Simulation summary

BaZnW<sub>2</sub>Te<sub>6</sub> (P-1) by DFT (r2SCAN) -> formation energy per atom -0.52 eV/atom
ScAsS<sub>3</sub> (P-1), NM calculation by r2SCAN+rVV10 -> calculated density 3.11 g cm⁻³, cohesive energy 4.38 eV/atom
Mn<sub>2</sub>Fe<sub>5</sub> (P-1) by DFT (r2SCAN) -> magnetic moment 1.84 μB per atom
Ni<sub>3</sub>TiO<sub>5</sub> (C2/m) by r2SCAN+U -> formation energy per atom -1.85 eV/atom
Sn<sub>2</sub>SbO<sub>6</sub> (P-1) by r2SCAN+rVV10 -> calculated density 6.84 g cm⁻³, energy above the convex hull of competing phases 10 meV per atom, cohesive energy 4.80 eV/atom
Ca<sub>2</sub>MgMn<sub>2</sub>O<sub>2</sub>N<sub>2</sub> (I4/mmm), (100)-oriented surface by DFT (r2SCAN) -> surface energy σ 0.95 J/m2
Sr<sub>4</sub>ScHO<sub>5</sub> (I-4) by DFT (r2SCAN) -> calculated density 4.41 g cm⁻³, cohesive energy 5.36 eV/atom
BaCo<sub>3</sub>N<sub>2</sub> (P-3m1) by DFT-PBEsol -> formation energy per atom -0.10 eV/atom